Task: estimate the ωB97X-D3(BJ) result for the product complex for the gas-phase protonolysis reaction WH3(O)Cl + H2 → WH4(O) + HCl (calculated as a singlet).
Answer: W-Cl distance (bond that the reaction breaks) 2.55 Å, W-Cl Mayer bond order (bond that the reaction breaks) 0.41, H-H distance (bond that the reaction breaks) 2.55 Å, H-H Mayer bond order (bond that the reaction breaks) 0.00, W-H distance (bond that the reaction forms) 1.74 Å and W-H Mayer bond order (bond that the reaction forms) 0.95

Q: What does LDA give for (Ca, Hf)-codoped w-AlN with Ca on 8.33% and Hf on 8.33% of cation sites ((0001) film, -2% biaxial strain, Al40Ca4Hf4N48 SQS cell, homogeneous polarization switching via the h-BN-like structure) (remark: not checked against measurements)?
A: The switching barrier is 480.7 meV per formula unit, the energy of the reversed state relative to the start, with the dopants left in place is 17.4 meV per formula unit and the spontaneous polarization (half the charge switched along c) is 134.7 μC/cm².

Task: estimate the PBEsol result for the band of the In-O stretch of OH bonded to Hf and In (mixed with the symmetric In-O stretch of OH bonded to three In; one mode per cell) at the reacting site after the step O-H* + HfCl4 → O-HfCl3* + HCl on hydroxylated bixbyite-phase In2O3(111) with 3.4 × 10¹⁴ bridging OH per cm² (1.8 nm² surface cell) (remark: such values missed their lab check in r2SCAN+rVV10; the product may have lower forms; less sure, as it couples to atoms that were held).
Answer: harmonic wavenumber 387 cm-1

Task: estimate the optB86b-vdW on r2SCAN geometries result for yttrium diffusing by the vacancy mechanism in AlIr (Pm-3m, no. 221) (substitutional on the Al site, paired with V_Al) (remark: not checked against measurements; activation energies built on it missed their lab check).
Answer: migration barrier (in all three dimensions) 2.13 eV and top of the highest hop in which the guest moves (above the lowest guest-vacancy pair) 2.13 eV

Task: estimate the PBE0-D3(BJ)//ωB97X-D3(BJ) result for the gas-phase protolysis Ti(N(CH3)2)2Cl2 + CH3OH → Ti(N(CH3)2)2(CH3O)Cl + HCl (remark: the same calculation in ωB97M-V missed its lab check on transition metals' reaction enthalpies).
Answer: reaction enthalpy at 298 K 20.6 kJ/mol

Q: What does BEEF-vdW + harmonic transition-state theory on rescaled rev-vdW-DF2 geometries and vibrations give for inward diffusion of P at the stepped Ir(211) surface (1.4 P atoms/nm², from its most stable site on the surface to that up to 2.15 Å deep) (remark: not checked against measurements; the saddle leads to a state with a displaced host atom)?
A: The log10 of the rate constant in s⁻¹ (200 °C) is -15.8, the log10 of the rate constant in s⁻¹ (300 °C) is -10.9 and the log10 of the rate constant in s⁻¹ (400 °C) is -7.4.

Q: What does PBEsol give for a supported Re_6 cluster on bare m-HfO2(-111) (putative global minimum, unreacted with the surface) (remark: the same calculation in r2SCAN+rVV10 missed its lab check; a cluster changed between flat and heaped in this method; the flat form isn't level)?
A: The energy per atom relative to the bulk metal is 2.77 eV and the binding energy per atom against free atoms (positive if bound) is 6.02 eV.

Q: What does r2SCAN+rVV10 give for C54-type TiSi2(001), clean and reconstructed, after F adsorption at 3.8 nm⁻² (1.57 nm² supercell) (remark: a rebuilt layer, which a real surface needn't reach; from a provisional projection)?
A: The mean ICOHP of the intact back bonds to Si, Ti before the modification (surface Ti bonded to 1 F of the added atoms) is -1.87 eV and the mean ICOHP of the intact back bonds to Si, Ti after the modification (surface Ti bonded to 1 F of the added atoms) is -1.43 eV.

Q: What does ωB97M-V/C-PCM//B3LYP-D4 give for the cleavage of the Si–Si bond in the Si cluster model SiH2(SiH3)-SiH3 by aqueous OH⁻ (with 6 extra explicit water molecules and 1 M etchant, via an associative route) (remark: this method missed its lab check; the change with temperature is unreliable)?
A: The log10 of the Eyring rate per bond in s⁻¹ (80 °C, 1 mol/L of etchant) is 3.0.

Q: What does r²SCAN give for interstitial F next to interstitial O in diamond cubic Si (Fd-3m) (net spin 1 μB at charge 0 and 0 μB at charge -1, in a metastable form at charge -1) (remark: one charge is never the lowest (negative U); one charge would lose its carrier to a band)?
A: The mass-weighted displacement ΔQ between the charge states (0/-1) is 1.39 amu^½ Å and the largest displacement of an atom between the charge states (0/-1) is 0.24 Å.

Task: estimate the PBEsol on HSE06 geometries result for Mg on B's site in h-BN (P63/mmc) (at the measured lattice, charge +1, spin 1, about C3v symmetry, nucleus: B with 3 N at 1.44 to 1.45 Å, 2.78 Å from the atom with the most spin, mean of 3 alike).
Answer: isotropic ¹¹B hyperfine coupling a -1.11 MHz, axial ¹¹B hyperfine coupling b (A∥ = a + 2b) 0.35 MHz, quadrupole coupling eQVzz/h of ¹¹B 3.45 MHz and net spin on the atom (in its Voronoi cell) 0.002 electrons

Task: estimate the RPBE result for Ag diffusion along the Σ11 symmetric tilt grain boundary of fcc Cu with boundary plane (113) and tilt axis [1-10] (remark: the same calculation in r2SCAN missed its lab check).
Answer: migration barrier of the pair of substitutional Ag and a vacancy on Cu sites (along [1-10]) 0.56 eV and migration barrier of the pair of substitutional Ag and a vacancy on Cu sites (along [33-2]) 0.91 eV

Task: estimate the r²SCAN result for a missing oxygen atom with 2 added hydrogen atoms near the interface of HfO2/SiO2 on Si0.75Ge0.25(001) strained to the lattice of Si (a-SiO2 region, distance d = 0.9 Å from interface 1, SiO2 on the top Si0.75Ge0.25(001) face) (remark: one site in one model; not checked against measurements).
Answer: binding energy (positive if bound) relative to 2 separate atoms of interstitial H 1.2 Å into the amorphous SiO2 (Fermi level at the VBM of Si0.75Ge0.25) 1.55 eV, binding energy (positive if bound) relative to 2 separate atoms of interstitial H 1.2 Å into the amorphous SiO2 (Fermi level at mid-gap of Si0.75Ge0.25) 0.98 eV and binding energy (positive if bound) relative to 2 separate atoms of interstitial H 1.2 Å into the amorphous SiO2 (Fermi level at the CBM of Si0.75Ge0.25) 0.41 eV

Q: What does HSE06 ΔSCF on r2SCAN+rVV10 geometries give for a surface O atom (bonded to 3 Zr, and to B of the adsorbate; 0.9 Å below the adsorbate-free surface's top heavy atom) beside intact adsorbed BF3 on hydroxyl-covered monoclinic ZrO2(-111) with a bridging OH density of 4.5 × 10¹⁴ cm⁻² (at a coverage of 0.75/nm²) (remark: its lab check passed, but had no case like this; a bond of the surface opens)?
A: The core-level O 1s binding energy (from the vacuum level of the adsorbate-free surface, calibrated to one measured line) is 536.13 eV and the core-level O 1s binding-energy shift (relative to the substrate's own line) is 1.50 eV.

Task: estimate the r2SCAN ΔSCF result for the (H(i) + V(Hf)) complex in hafnium silicate (I4_1/amd, no. 141) (charge -1, atom: O with 1 H at 0.98 Å, 1 Si at 1.64 Å and 1 Hf at 2.28 Å, 1.0 Å from the defect) (remark: such values missed their lab check).
Answer: core-level O 1s binding-energy shift (relative to the perfect crystal) 1.28 eV, initial-state part of the O 1s shift (relative to the perfect crystal) 0.65 eV and final-state (screening) part of the O 1s shift (relative to the perfect crystal) 0.63 eV

Task: estimate the r²SCAN result for Se substituting for Pt at an intrinsic stacking fault (ISF) on (111) in platinum (Fm-3m, no. 225) (remark: not checked against measurements; a lower structure may be missing).
Answer: segregation energy (on the site nearest the fault plane, negative if bound) -0.272 eV